First-principles data

When a Si atom (bonded to 4 Si at 2.33 to 2.38 Å; 2.9 Å into the Si from the interface) in a stack of SiO2 on (110)-oriented Si is calculated with r²SCAN ΔSCF on HSE06 geometries (remark: atoms' shifts narrowly missed their lab check; one small model of the interface; the frozen core made Si's shifts 12% too large in test molecules), the Si 2p core-electron binding energy shift (ΔCEBE), with the average inside the silicon set to zero is -0.01 eV. When a Si atom (bonded to 1 O at 1.64 Å and 3 C at 1.85 to 1.91 Å; 1.8 Å from the defect's centre; 0.1 Å into the 4H-SiC from the interface) at a C dangling bond (backed by three Si) (charge 0; spin moment 1 μB; 0.4 Å into the 4H-SiC from the interface) in a stack of 4H-SiC(1-100)/SiO2 interface structure is calculated with r²SCAN ΔSCF on HSE06 geometries (remark: atoms' shifts narrowly missed their lab check; one small model of the interface; the mean of any spin-split line; the frozen core made Si's shifts 12% too large in test molecules), the ΔEB(Si 2p) relative to the mean EB inside the 4H-SiC without the defect is 0.72 eV. When As on Si's site next to Zn on Si's site in diamond cubic Si (Fd-3m) (charge -1, atom: Si with 1 Zn at 2.34 Å and 3 Si at 2.34 Å, 2.3 Å from the defect) is calculated with HSE06 ΔSCF on r²SCAN geometries (remark: such values missed their lab check; one k-point can split like atoms by about 0.3 eV; the frozen core may make Si's shifts 10 to 20% too large), the Si 2p binding energy shift with respect to the pristine bulk is -1.04 eV.